Simulation summary

Q: What does LDA give for a sheet of SnGeSb4Te8?
A: The mean electron mass is 0.10 m_e.

Q: What does HSE06 give for Sn5GeSi4 (Imm2)?
A: The calculated smallest direct gap is 1.357 eV.

Q: What does PBE give for La2RuAlO6 (P4/mmm) (at 5 GPa)?
A: The density of states within about 0.2 eV of the Fermi level is 0.302 states/eV per atom, the spin polarisation near the Fermi level is -23.60 % and the largest spin moment on one atom is 0.483 μB.

Task: estimate the rSCAN result for Hf2Zr3CN4 (R-3m) (remark: doubtful: it includes the strain energy of another functional's geometry).
Answer: energy of formation -1.87 eV/atom

Q: What does SCAN give for BaSrHfZrO6 (F-43m)?
A: The volume is 14.3 Å³/atom.

Task: estimate the PBE result for LiCaZn2 (F-43m).
Answer: density of states within about 0.2 eV of the Fermi level 0.595 states/eV per atom and mean Fermi velocity 4.409 10⁵ m/s

Q: What does SevenNet-0 (machine-learned potential) give for WVO4 (Pnc2) (remark: without LO-TO splitting)?
A: The top optical phonon is 735 cm-1.

Q: What does r2SCAN give for spinel CdCr2S4 (Fd-3m) (biaxially strained by +2.25% in the (001) plane) (remark: doubtful)?
A: The hole mass (harmonic mean over directions) is 2.508 m_e.

Task: estimate the PBEsol result for CrTaSe4 (Cmmm).
Answer: energy of formation -0.48 eV/atom

Task: estimate the LDA result for MoReTe4 (P-6m2).
Answer: volume 24.4 Å³/atom

Task: estimate the PET-OMAD-S (machine-learned potential) result for TaNbRu6 (P4/mmm) ([001]–[110] shear strain: +1.2%).
Answer: energy relative to the unstrained cell 1.050 meV/atom and shear stress 1.951 GPa

Task: estimate the PBE result for a nanosheet of SnSSe.
Answer: mean distance to the nearest neighbour 2.650 Å, height between the outermost atoms 3.257 Å, lattice constant a 3.788 Å, lattice constant b 6.543 Å and mean distance from the Sn site to its 6 nearest neighbours 2.672 Å